Calculated properties

1. monoclinic Sr3InGa3 in C2/m: r2SCAN meta-GGA plasma frequency 2.17 eV, rms Fermi velocity 3.20 ×10⁵ m/s, resistivity times mean free path 37.3 ×10⁻¹⁶ Ω m², lowest plasma frequency 1.85 eV, highest plasma frequency 2.57 eV, resistivity times mean free path along best axis 27.0 ×10⁻¹⁶ Ω m²
2. monoclinic Pd5Ag2Au5 in C2/m: r2SCAN meta-GGA plasma frequency 5.66 eV, rms Fermi velocity 7.37 ×10⁵ m/s, resistivity times mean free path 12.4 ×10⁻¹⁶ Ω m², lowest plasma frequency 5.30 eV, highest plasma frequency 5.98 eV, resistivity times mean free path along best axis 11.9 ×10⁻¹⁶ Ω m²